formula	symmetry	case	theory	cleavage energy Ecl [J/m^2]
4H-SnS2	P63mc	sheet, 1 layer	PBE+D3(BJ)	0.32